{"formula": "Ti3VO8", "sg": "P63mc, #186", "xc": "LDA", "remark": "doubtful: it includes the strain energy of another functional's geometry", "energy relative to the Cmmm (form 1) structure [meV/atom]": 106.4}
{"formula": "Al2GaNSb2", "sg": "P3m1, #156", "xc": "PBE+D3(BJ)", "density of states within about 0.2 eV of the Fermi level [states/eV per atom]": 0.265}
{"formula": "BaK2S2", "sg": "P-3m1, #164", "xc": "HSE06@PBE", "theoretical band gap [eV]": 3.72}
{"formula": "Li8SrCaB4O12", "sg": "P2/m, #10", "xc": "PBE", "lattice constant a [Å]": 8.386, "lattice constant b [Å]": 3.551, "lattice constant c [Å]": 9.253, "density [g/cm³]": 2.522, "mean distance to the nearest neighbour [Å]": 1.653, "β of the conventional cell [°]": 91.28}
{"formula": "CsHgSe", "sg": "Cmcm", "xc": "r2SCAN", "volume [Å³/atom]": 38.2}
{"formula": "AlGe2TaO6", "sg": "Fm-3m, #225", "case": "under an applied pressure of 2 GPa", "xc": "PET-OMat-S (machine-learned potential)", "volume [Å³/atom]": 11.4}
{"formula": "InGaAlN3", "sg": "Cmc21, #36", "case": "under an applied pressure of 5 GPa", "xc": "PBEsol", "mean electron effective mass [m_e]": 0.18}
{"formula": "B2 PdIn", "xc": "PET-MAD-S 1.6 (machine-learned potential)", "volume [Å³/atom]": 17.6}